compound & case & functional & remark & result \\
\hline
excess chlorine atom in a-Ti₃₇Al₂₇C₃₆ & in one cell, at the highest saddle of the easiest endless path, with nearby atoms Al 2.13, Al 2.28, Ti 2.35 Å away, without zero-point energy & RPBE on rescaled r²SCAN geometries & not checked against measurements; for H in metallic glasses such barriers are mostly above the measured ones; a learned potential made the glass & activation energy of permeation (per atom, from Cl2 gas) 2.02 eV; activation energy of diffusion 2.52 eV \\
an extra Cl atom in amorphous MoN & mean over cells, without zero-point energy & RPBE on rescaled r²SCAN geometries & not checked against measurements; leaves out a cell with no converged saddle; for H in metallic glasses such barriers are mostly above the measured ones; a learned potential made the glass & activation energy of permeation (per atom, from Cl2 gas) 3.60 eV \\
excess oxygen atom in a-MoN & ensemble average over cells, no zero-point contribution & RPBE on rescaled r²SCAN geometries & not checked against measurements; an unconverged hop may be higher; leaves out a cell with no converged saddle; for H in metallic glasses such barriers are mostly above the measured ones; a learned potential made the glass & activation energy of permeation (per atom, from triplet O2 gas) -0.16 eV \\
excess oxygen atom in a-Ti₃₅Al₁₅N₅₀ & in one cell, at the highest saddle of the easiest endless path, with nearby atoms Ti 1.86, Ti 1.95, N 2.51 Å away, without zero-point energy & PBEsol on rescaled r²SCAN geometries & not checked against measurements; the glass itself settled at a saddle, which makes this unsure; for H in metallic glasses such barriers are mostly above the measured ones; a learned potential made the glass & activation energy of permeation (per atom, from triplet O2 gas) -1.74 eV; activation energy of diffusion 3.43 eV \\
an extra O atom in amorphous Ti37Al27C36 & in one cell, at the highest saddle of the easiest endless path, with nearby atoms Al 1.77, Al 1.78, Ti 2.12 Å away, without zero-point energy & r2SCAN meta-GGA & not checked against measurements; for H in metallic glasses such barriers are mostly above the measured ones; a learned potential made the glass & activation energy of permeation (per atom, from triplet O2 gas) -3.02 eV; activation energy of diffusion 1.50 eV \\
excess chlorine atom in a-Ta₂N & ensemble average over cells, no zero-point contribution & r2SCAN meta-GGA & not checked against measurements; a saddle's energy may be too low, if the glass itself settled; an unconverged hop may be higher; a cell of the glass isn't fully settled; for H in metallic glasses such barriers are mostly above the measured ones; a learned potential made the glass & activation energy of permeation (per atom, from Cl2 gas) 2.79 eV \\
excess fluorine atom in a-TaN & in one cell, at the highest saddle of the easiest endless path, with nearby atoms Ta 2.07, N 2.21, N 2.22, N 2.22, Ta 2.22 Å away, without zero-point energy & RPBE on rescaled r²SCAN geometries & not checked against measurements; an unconverged hop may be higher; for H in metallic glasses such barriers are mostly above the measured ones; a learned potential made the glass & activation energy of permeation (per atom, from F2 gas) -0.60 eV; activation energy of diffusion 2.80 eV \\
excess chlorine atom in a-Ti₃₅Si₂₂N₄₃ & ensemble average over cells, no zero-point contribution & RPBE on rescaled r²SCAN geometries & not checked against measurements; the chain of hops may not join up in DFT; for H in metallic glasses such barriers are mostly above the measured ones; a learned potential made the glass & activation energy of permeation (per atom, from Cl2 gas) 2.53 eV \\
excess hydrogen atom in a-Pd₈₀Si₂₀ & in one simulation cell, at the highest saddle point of the most favorable long-range diffusion path, 1.70, 1.71 and 1.81 Å from neighboring Pd atoms, excluding zero-point energy & RPBE on rescaled r²SCAN geometries & the same calculation in r2SCAN missed its lab check on diffusion barriers; for H in metallic glasses such barriers are mostly above the measured ones; a learned potential made the glass & activation energy of permeation (per atom, from H2 gas) 0.33 eV; activation energy of diffusion 0.33 eV \\
excess oxygen atom in a-WSi₂ & in one cell, at the highest saddle of the easiest endless path, with nearby atoms Si 1.71, Si 1.77, Si 1.96, W 2.58 Å away, without zero-point energy & r2SCAN meta-GGA & not checked against measurements; for H in metallic glasses such barriers are mostly above the measured ones; a learned potential made the glass & activation energy of permeation (per atom, from triplet O2 gas) -0.63 eV \\
excess nitrogen atom in a-Ti₄₂Si₈N₅₀ & ensemble average over cells, no zero-point contribution & PBEsol on rescaled r²SCAN geometries & not checked against measurements; exchange with the host's own atoms wasn't searched, and may be easier; for H in metallic glasses such barriers are mostly above the measured ones; a learned potential made the glass & activation energy of permeation (per atom, from N2 gas) 0.88 eV \\
excess oxygen atom in a-Ru₇₀Ta₃₀ & in one cell, at the highest saddle of the easiest endless path, with nearby atoms Ta 1.96, Ta 1.97, Ru 2.12 Å away, without zero-point energy & PBEsol on rescaled r²SCAN geometries & not checked against measurements; for H in metallic glasses such barriers are mostly above the measured ones; a learned potential made the glass & activation energy of permeation (per atom, from triplet O2 gas) -0.75 eV; activation energy of diffusion 1.65 eV \\